## GaInSeTe, neutral selenium-on-tellurium antisite in a sheet, 36-atom cell, from the pure elements
r2SCAN+rVV10 results
ΔE_f: -0.7 eV

## trigonal GeSiC2 in P3m1, trigonal, neutral germanium-on-carbon antisite (next to 4 Si), 32-atom cell, from the pure elements
GGA-PBEsol results
ΔE_f: 4.4 eV